Computed values

CuAg [No. 129], (001) facet, slab thickness = 21.5 Å; LDA (remark: doubtful: it includes the strain energy of another functional's geometry); surface energy per unit area 1.33 J/m2
WGeSi [I4mm], (110) surface, 6.9 Å film; rev-vdW-DF2; electron work function 4.64 eV